DFT results

tetragonal LaCu$_2$Si$_2$ (I4/mmm) / PBEsol (remark: not checked against measurements) / ballistic conductance per area (across the (001) plane) 0.508 ×10¹⁵ S/m² / ballistic conductance per area (across the (100) plane) 0.491 ×10¹⁵ S/m² / ballistic conductance per area (across the (110) plane) 0.465 ×10¹⁵ S/m² / ballistic conductance per area (across the (101) plane) 0.493 ×10¹⁵ S/m² / ballistic conductance per area (across the (111) plane) 0.471 ×10¹⁵ S/m² / ballistic conductance per area (mean over all planes) 0.496 ×10¹⁵ S/m²